DFT results

compound, space group, method, N(E) within ~0.2 eV of E_F [states/eV per atom]
ZrAuCl6, P-1, LDA, 0.563